stepped Ru(10-15) with one Ru atom at a depth of 2.3 Å replaced by O, O shifts off the site during geometry optimization / rev-vdW-DF2 (remark: metastable, as the impurity lies over 1 eV lower away from the site) / h_O above the clean-surface top atomic plane: -3.24 Å / O displacement from the ideal lattice site: 1.00 Å / closest oxygen–ruthenium contact distance: 1.98 Å / Bader charge on O: -0.83 e / maximum atomic displacement d_max in the host: 0.17 Å
isolated neutral Co–Tl atom pair, head-on impact, CM-frame energies, lowest electronic state obtained / scalar-relativistic CCSD(T) (remark: not checked against measurements) / closest-approach distance at 300 eV: 0.892 Å
amorphous SiO2 with 4.1 OH per nm², surface O atom (bonded to Si, and to Si of the adsorbate; 0.4 Å below the adsorbate-free surface's top heavy atom) beside the adsorbed product of the step O-Si(nPr)Cl2* + H2O → O-Si(nPr)Cl(OH)* + HCl (earlier: Si(nPr)Cl3 binds at O-H and loses Cl as HCl), coverage 0.69 per nm² / r2SCAN ΔSCF on r2SCAN+rVV10 geometries (remark: its lab check passed, but had no case like this; one small patch, and a learned potential made the glass; the surface is metastable, as it has a lower form; the product may have lower forms) / oxygen 1s ionisation energy referred to the adsorbate-free surface's vacuum level after calibration against a single measured line: 538.08 eV / binding energy offset of the oxygen 1s photoemission peak from the substrate's own peak: -0.13 eV / O 1s initial-state shift vs. the substrate line: -0.15 eV / O 1s core-level shift from the substrate line (final-state part only): 0.02 eV
slab model of the tetragonal HfO2 (110) surface (P42/nmc, free-standing, 6 cation layers), hkl for a 3.6 × 3.6 × 5.2 Å cell, 1 O_ads (peroxo) per 26 Å² cell per side / PBEsol on r2SCAN+rVV10 geometries (remark: not checked against measurements; it may have no barrier to the lower form; the bare film was held to its symmetry; only metastable) / E_ads per O bound as peroxide (vs. bare film + O2, negative if favorable): -0.255 eV